Compound, Symmetry, Method, Remark, Result
NaCaCuSiC6, P3m1, DFT-r2SCAN, -, bulk modulus K 88 GPa
(011)-oriented cuprous sulfide surface, Cmcm, DFT-r2SCAN, -, surface energy 0.4 J/m2
Ge3 O12 Sn4 Ti1, R3̄, DFT-r2SCAN, -, cell volume per atom 16 A^3/atom
O6 Sn2 Zr1, P4₂/mnm, DFT-HSE06, -, enthalpy of formation -2.3 eV per atom
Mn4SiB4, Immm, DFT-r2SCAN, the magnetic order is undecided, maximum magnetic moment on an individual atom 2.22 μ_B; net magnetization 0.68 T; modulus of the electron spin polarization P(EF) 0.00 %; energy of the lowest non-ferromagnetic order relative to the ferromagnetic state -10 meV per magnetic atom
SrHfTeO6, P312, DFT-r2SCAN, -, modulus of rigidity 46 GPa; elastic modulus (E) 119 GPa
Cs1 Cu1 S1 Si1 Te2, C222₁, DFT-PBEsol, -, modulus of rigidity 6 GPa; elastic modulus (E) 16 GPa
La2 O2 Tl1, I4/mmm, DFT-PBEsol, -, enthalpy of formation -2.5 eV per atom